Calculated properties

formula, space group, case, theory, net spin moment of the cell [μB], largest spin moment on one atom [μB]
IrN2, P21/c, "Er at the Ir position, 1 in 12", PBEsol, 3, 2.673